First-principles data

Crystal & Symmetry & Case & Method & Result \\
\hline
orthorhombic AlCdNaF6 & Pnma & - & r2SCAN & elastic stiffness constant C11 102 GPa; elastic stiffness constant C12 42.5 GPa; elastic stiffness constant C13 52.1 GPa; elastic stiffness constant C22 169 GPa; elastic stiffness constant C23 38.0 GPa; elastic stiffness constant C33 72.4 GPa \\
MnPtTeO6 & P-31c & - & r2SCAN+U & maximum spin moment within an atomic sphere 4.30 μB; mean spin-splitting energy over the uppermost 1 eV of the occupied bands 0.022 eV; splitting between spin-up and spin-down bands averaged over the bottom 1 eV of empty states 0.016 eV; total energy of the lowest non-AM ordering minus that of the lowest AM ordering 0.8 meV per magnetic atom \\
Rb4CeTb3S8 & R-3m & - & r2SCAN+rVV10 shifted to the HSE06 gap & ordinary index n_o at 589 nm (E ⊥ c) 2.08; index of refraction along c at a wavelength of 589 nm 1.99 \\
tetragonal RhFeTi2 & P4/mmm & - & r2SCAN & logarithmic volume derivative of the magnetic moment 3.04; inverse volume compressibility 174 GPa \\
orthorhombic NpAuRbSe3 & Cmcm & 237Np Mössbauer spectroscopy & r2SCAN+rVV10 & Np Mössbauer isomer shift with respect to NpAl2 5 mm/s \\
tetragonal Sn2Pd4Sr & I4/mcm & - & r2SCAN & free-carrier plasma frequency 4.18 eV; Fermi-surface rms average of v_F 5.98 ×10⁵ m/s; product of electrical resistivity ρ and carrier mean free path λ 17.6 ×10⁻¹⁶ Ω m²; minimum plasma frequency 3.79 eV; largest principal plasma frequency 4.86 eV; ρ × λ (best axis) 13.1 ×10⁻¹⁶ Ω m² \\
SrLaRh4 & F-43m & - & r2SCAN & dip position in the reflection spectrum 500 nm; reflectance R(λ_dip) 45 % \\
orthorhombic MoBi2SbO8 & Cmmm & - & r2SCAN+U shifted to the HSE06 gap & calculated blueshift of the absorption onset from the bandgap 0.61 eV; E_onset (direct absorption, α = 10/μm) 2.68 eV; direct absorption coefficient at 589 nm 0.00 per μm; ideal solar cell efficiency for a 0.5 μm thick absorber with direct absorption only 11.7 % \\
Gd2Ge2O7 & Fd-3m & - & r2SCAN & Ge 4p orbital occupancy per atom 1.0; barycentre of the filled part of the Ge 4p band referenced to the valence band edge E_v -4.37 eV; O 2p orbital occupancy per atom 4.9; barycentre of the filled part of the O 2p band referenced to the valence band edge E_v -2.41 eV \\
MgCo3B2 & P6/mmm & - & r2SCAN & bare conduction-electron plasma energy E_p 3.87 eV; lowest of the three principal unscreened plasma energies 3.61 eV; position of the lowest plasmon resonance 16.87 eV; −Re(ε)/Im(ε) at a wavelength of 633 nm 0.21; α_s (opaque sample) 47 %; visible light transmittance of a 10 nm film 38 % \\
monoclinic Ag2Rh3Ba8 & C2/m & - & r2SCAN & density of states at the Fermi energy 0.55 per eV per atom \\
tetragonal Zn2Au4Sr & I4/mmm & - & r2SCAN & compression modulus 97 GPa \\